tetragonal VZn2 in I4/mmm, ion: Zn, by: vacancy, directions: 1 / r2SCAN (on a learned potential's structures, which DFT didn't relax again where its forces were small, with any size correction from that potential's own relaxations) / activation energy for zinc migration by the vacancy mechanism along the most favourable path: 0.46 eV